First-principles data

MACE-MPA-0 (machine-learned potential) gives Sn5ZnO6 (Cm) a softest optical mode frequency at q = 0 (negative if unstable) of 36.51 cm⁻¹.
DFT (PBEsol) predicts that stannite-type CZTSe (-2% uniaxial strain along [001]) has a total energy per atom referenced to zero strain of 1.194 meV atom⁻¹ and a uniaxial stress (+ tensile, − compressive) of -0.806 GPa.